Simulation summary

- Ba2N6BrCl in Pm: PBEsol+D3 (remark: doubtful: it includes the strain energy of another functional's geometry) E_f -1.1 eV per atom
- Sr2IrCdIn in Cm: r2SCAN E_f -0.4 eV per atom
- Ni5GeAs2 in Immm: PBEsol E_f -0.3 eV per atom
- Sr2TiPd3As4 in P-4m2: HSE06 E_f -1.0 eV per atom
- post-perovskite calcium iridate: optB88-vdW (remark: doubtful) E_f -2.1 eV per atom
- Be2SnPbSb4 in I-4: vdW-DF2 E_f 0.1 eV per atom
- Ti4Ni2P3 in Amm2: PBEsol E_f -1.2 eV per atom
- YZr5N6 in C2/m: PET-OMat-S (machine-learned potential) E_f -1.8 eV per atom